Computed values

According to RPBE//rev-vdW-DF2, cyclo[CH2CH2CH2CH2CH2CH]* + * → cyclo[CH2CH2CH2CH2CHCH]* + H* on Mo/Si-terminated MoSi2(110) of the tetragonal polymorph (remark: the barrier may be too low, as DFT didn't follow the whole path) has an activation barrier from the adsorbed reactant of 0.78 eV.
At the r2SCAN molecular dynamics level, the recoil ejection of F from the surface of initially bare diamond(100), with symmetric dimers (2×1), then modified (added F: 7.9 per nm²) (kick along the outward normal to the F atom, which has 1 F-C bond to the surface and is outermost, 1.01 nm² cell at 0 K, one trajectory after a recoil of 5.645 eV) shows a gain in potential energy (at 7.58 fs) of 1.78 eV, a gain in potential energy (at 17.68 fs) of 3.69 eV, a gain in potential energy (at 32.22 fs) of 4.56 eV and a gain in potential energy (at 50.41 fs) of 4.81 eV.
According to DD-r2SCAN, the Te–vacancy pair in diamond cubic Si (Fd-3m, no. 227) (lowest-energy configuration for each charge state) (remark: the spin is unsure) has a relaxation volume (charge 0) of -2.9 Å³, a slope of the formation energy with tensile biaxial strain in the (001) plane (charge 0) of 23 meV/%, a slope of the formation energy with tensile strain under uniaxial stress along [110] (charge 0, minimum over orientations) of -11 meV/% and a slope of the formation energy with tensile strain under uniaxial stress along [110] (charge 0, maximum over orientations) of 32 meV/%.
According to rev-vdW-DF2, 4 ML WSe2 with layer sequence (AbA)(BcB)(AbA)(BaB) (stacking notation starts at the bottom, capitals mark anions) (remark: not checked against measurements; sensitive to the choice of valence shells) has an interlayer binding energy (per interface) of 22.66 meV/Å².
According to transition-state theory on RPBE//r2SCAN+rVV10, the etch step (*N)SiF3 + HF(g) → *NH + SiF4(g) (HF breaking the last Si-N back bond, with a neighbouring group of the surface as the proton's relay; once the site has reacted with 2 HF) on β-Si3N4(0001) surface with 6.0 OH groups and 6.0 NH groups per nm² (periodic slab with a lateral area of 1.50 nm²) (remark: r2SCAN+rVV10 missed its lab check on barriers; a lower path may exist; the surface is metastable, as it has a lower form) has a log10 of the rate of crossing the barrier in s⁻¹ (from the gas at 1 Torr, per free site, 25 °C) of -27.6, a log10 of the rate of crossing the barrier in s⁻¹ (from the gas at 1 Torr, per free site, 250 °C) of -14.9, a log10 of the rate of crossing the barrier in s⁻¹ (from the gas at 1 Torr, per free site, 600 °C) of -8.1, a log10 of the rate constant of crossing the barrier in s⁻¹ (from the adsorbed state, 25 °C) of -21.9 and a log10 of the rate constant of crossing the barrier in s⁻¹ (from the adsorbed state, 250 °C) of -7.3.
At the HSE06 level, O vacancy with 2 added H atoms near the amorphous HfO2/amorphous Al2O3 interface (z = 0.1 Å into amorphous Al2O3, with z = 0 at interface 1) (remark: one site in one model) shows a net spin moment (charge state +1) of 1 μB and a largest Hirshfeld spin of one atom, on Al (charge state +1) of 0.35 μB.
According to harmonic transition-state theory on optB88-vdW//rev-vdW-DF2, the reaction HiPr-amd* → iPr-amd* + H* on Al-terminated Ni2Al3(10-11) (HiPr-amd: N,N'-diisopropylacetamidine, iPr-amd: N,N'-diisopropylacetamidinate) (remark: the same calculation in rev-vdW-DF2 missed its lab check on barriers) has a log10 of the forward rate constant in s⁻¹ (200 °C) of 5.1, a log10 of the forward rate constant in s⁻¹ (300 °C) of 6.6, a log10 of the forward rate constant in s⁻¹ (400 °C) of 7.7, a log10 of the backward rate constant in s⁻¹ (300 °C, per site at unit coverages) of -1.9 and a log10 of the reaction probability per collision from the gas (300 °C) of 0.0.
At the ωB97X-D3(BJ) level, the transition state of the gas-phase protolysis Ru(C2H5)Cp(CO)2 + HBr → RuCpBr(CO)2 + C2H6 (step 1 of the 2-step path with 2S+1 = 1) shows a H-C distance (bond that the reaction forms) of 1.42 Å and a H-C Mayer bond order (bond that the reaction forms) of 0.30.
According to HSE06 on r2SCAN geometries, an O atom (bonded to 3 In; 2.65 Å from the defect) at an O vacancy (charge +2; the missing O was bonded to 4 In; nearest metals In at 2.1 Å, In at 2.2 Å, In at 2.4 Å, In at 2.6 Å and In at 3.5 Å) in amorphous ternary oxide containing indium and gallium in a mole ratio of 3 to 1 (remark: such values missed their lab check; a learned potential made the glass; the structure isn't a minimum in HSE06) has a quadrupole coupling C_Q of ¹⁷O of 4.63 MHz.
According to DD-PBE0 on HSE06 geometries, Rh on Hf's site in monoclinic HfO2 (P21/c) (charge +2, spin 3/2, about C1 symmetry, nucleus: Rh with 6 O at 1.85 to 2.13 Å, part of the defect and with the most spin) (remark: a lower, rearranged state exists) has a net spin on the atom (in its Voronoi cell) of 1.130 electrons.
At the harmonic transition-state theory on r2SCAN+rVV10//rev-vdW-DF2 level, the reaction SiH3Cl* → SiH3* + Cl* on Si-terminated TaSi2(10-12) precovered with 7.9 CH3 per nm² (simulation cell of 1.53 nm² in the surface plane) (remark: the same calculation in rev-vdW-DF2 missed its lab check on clean surfaces' barriers; the surface itself rearranges; an adsorbed state may be short-lived; it may split as it lands; the layer has a lower arrangement that the search missed; the barrier may be far too high, as the path may not begin at the reactant's lowest pose; the saddle has no imaginary mode on a rigid slab; further bonds break past the saddle) shows a log10 of the forward rate constant in s⁻¹ (200 °C) of 0.6, a log10 of the forward rate constant in s⁻¹ (300 °C) of 2.7 and a log10 of the forward rate constant in s⁻¹ (400 °C) of 4.2.
According to harmonic transition-state theory on RPBE//rev-vdW-DF2, the reaction MoF6* → MoF5* + F* on Si-terminated Mo3Si(110) precovered with 3.0 N(CH3)2 per nm² (simulation cell of 1.35 nm² in the surface plane) (remark: the layer rearranges into a higher form than its reference, and a lower one may exist; any barrier to entering the layer is left out; may be too fast, as any rise to the separated fragments isn't counted) has a log10 of the reaction probability per collision from the gas (300 °C, if the layer doesn't block it) of -5.0.